According to PBEsol+SOC, the (110) face of cubic CrIrAl₂ [Fm3̄m] (film thickness 4.2 Å) has a vacuum work function of 4.7 eV.
According to PET-OMat-S (machine-learned potential), the (11-20) surface of BaSn2Te3 [P-3m1] (9.2 Å film) has a specific surface energy of 0.2 J/m2.
According to vdW-DF3-opt2, a slab cut parallel to the (112̄0) plane of Sc₄InAl (approximately 7 Å thick) has a N(E) within ~0.2 eV of E_F of 1.399 states/eV per atom.
According to GGA-PBEsol, orthorhombic Eu₂Mg₄SiGe₃ [Amm2] has a volume per atom of 21 Å3/atom.